Computed values

## O_i near the a-HfO2/a-Al2O3 interface, 4.4 Å deep in the a-HfO2 layer measured from interface 2, with bonds to 1 Hf and 2 O when charged +2, and to 3 Hf when charged -2
hybrid DFT (HSE06) results
remark: one site in one model; one charge is only metastable; the glass itself may hold the carrier; this method missed its lab check; includes rebonding
vertical defect level above the valence band edge of amorphous HfO2, charge state +2 to +1: 4.85 eV
energy gained by relaxing the defect in charge state +1 from the geometry of charge state +2: 4.92 eV
mass-weighted structural difference between the equilibrium geometries in charge states +2 and +1: 10.9 amu^½ Å